Computed values

We ran GLLB-SC on ferroelectric LiO$_{3}$Ta ((0001)-plane biaxial strain: +2.4%) (remark: doubtful) and found that its hole mass (harmonic mean over directions) is 2.723 m_e.

We ran PBE+D3(BJ) on ordered WS$_{0.25}$Se$_{1.75}$ [P3m1, No. 156] (-1% strain applied along the [11$\bar{2}$0] axis) and found that its hole mass (harmonic mean over directions) is 1.007 m_e, its energy relative to the unstrained cell is 1.299 meV/atom and its uniaxial stress, positive in tension is -2.078 GPa.

When ZnCdSe2 [P3m1] (+3.6% biaxial strain in the (0001) plane) is calculated with LDA+U, the hole mass (harmonic mean over directions) is 0.229 m_e, the energy relative to the unstrained cell is 18.87 meV/atom and the mean in-plane stress, positive in tension is 3.370 GPa.

When ordered PbTi$_{0.5}$Zr$_{0.5}$O$_{3}$ [Pmm2, No. 25] is calculated with DFT-PBE (remark: doubtful), the hole mass (harmonic mean over directions) is 0.506 m_e.

We ran DFT-PBE on Al$_{3}$O$_{8}$ScZn$_{2}$ [R$\bar{3}$m, No. 166] and found that its hole mass (harmonic mean over directions) is 1.391 m_e.

We ran WC on CaMgNF [I-4m2] and found that its hole mass (harmonic mean over directions) is 0.858 m_e.

We ran DFT-r2SCAN on Bi$_{2}$GeSeTe$_{3}$ [R3m, No. 160] and found that its hole mass (harmonic mean over directions) is 0.174 m_e.

When Na2CdSe2O6 [R-3m] is calculated with revTPSS, the hole mass (harmonic mean over directions) is 4.576 m_e.

We ran DFT-PBEsol on a two-dimensional (2D) nanosheet of MoSe$_{2}$ (-1.2% in-plane uniaxial strain perpendicular to the shortest lattice vector) and found that its hole mass (harmonic mean over directions) is 0.661 m_e, its energy relative to the unstrained cell is 1.665 meV/atom and its uniaxial stress, positive in tension is -1.418 N/m.

We ran DFT-PBE on SnSi3O8 [C2] (at 10 GPa) and found that its hole mass (harmonic mean over directions) is 2.181 m_e.

When GeLiO$_{5}$Ta [C2/c, No. 15] (+2.4% strain applied along the [010] axis) is calculated with GLLB-SC (remark: doubtful), the hole mass (harmonic mean over directions) is 4.157 m_e.

When AlB$_{3}$N$_{4}$ [Imm2, No. 44] (under 3 GPa pressure) is calculated with DFT-r2SCAN (remark: doubtful), the hole mass (harmonic mean over directions) is 1.085 m_e.